{"compound": "zirconium aluminum oxide Zr3AlO", "space_group": "Cmcm", "method": "anisotropic Eliashberg theory in r²SCAN", "superconducting temperature by anisotropic Eliashberg theory in r2SCAN, with any correction for spin-orbit coupling [K]": 0.5}
{"compound": "indium selenide InSe2", "space_group": "C2/m", "method": "r²SCAN+rVV10", "shear modulus [GPa]": 15, "Young's modulus [GPa]": 39}